Computed values

When a-SiO1.687N0.209 is calculated with r²SCAN with HSE06's shift (remark: a learned potential made the glass), the theoretical Tauc gap is 5.65 eV and the refractive index at 633 nm is 1.533. When amorphous 78.8SiO2·21.2La2O3 is calculated with r²SCAN with HSE06's shift (remark: a learned potential made the glass), the refractive index at 633 nm is 1.712. We ran r²SCAN with HSE06's shift on amorphous La55Ti19Mg17Y9 oxide (remark: a learned potential made the glass) and found that its theoretical Tauc gap is 4.70 eV and its refractive index at 633 nm is 2.057. When amorphous 63.4ZrO2·27.3SiO2·9.3Nb2O5 is calculated with r²SCAN with HSE06's shift (remark: a learned potential made the glass), the theoretical Tauc gap is 4.58 eV and the refractive index at 633 nm is 2.057. When amorphous Ti29Ga21Pb19Te31 oxide is calculated with r²SCAN with HSE06's shift (remark: a learned potential made the glass), the theoretical Tauc gap is 3.81 eV and the refractive index at 633 nm is 2.150. When a-Si0.39Al0.3Mg0.19Ta0.12O1.251N0.313 is calculated with HSE06 (remark: a learned potential made the glass), the theoretical gap with tail states is 4.27 eV. We ran r²SCAN+rVV10 on a-Ga9Te69Se22 (remark: a learned potential made the glass) and found that its density is 5.420 g/cc, its E is 20.6 GPa, its average coordination number is 2.40, its mean bond length is 2.690 angstrom and its E_form is -0.0329 eV/atom. We ran r²SCAN+rVV10 on a-Si0.64Mg0.36O0.769N0.58 (remark: a learned potential made the glass) and found that its density is 2.864 g/cc, its E is 147 GPa, its average cation coordination number is 4.27, its mean bond length is 1.852 angstrom and its E_form is -2.14 eV/atom. When amorphous Ge25Se75 is calculated with r²SCAN+rVV10 (remark: a learned potential made the glass), the density is 4.180 g/cc, the E is 14.7 GPa, the average coordination number is 2.50, the mean bond length is 2.375 angstrom and the E_form is -0.138 eV/atom. When a-Ge11Sb10Te65Se14 is calculated with r²SCAN+rVV10 (remark: a learned potential made the glass), the density is 5.432 g/cc, the E is 18.1 GPa, the average coordination number is 2.47, the mean bond length is 2.720 angstrom and the E_form is 0.0221 eV/atom. When amorphous La80Al20 oxide is calculated with r2SCAN (remark: a learned potential made the glass), the static dielectric constant ε_0 is 23.3. When amorphous 35ZrO2·65TeO2 is calculated with r²SCAN with HSE06's shift (remark: a learned potential made the glass), the theoretical Tauc gap is 3.92 eV and the refractive index at 633 nm is 2.134.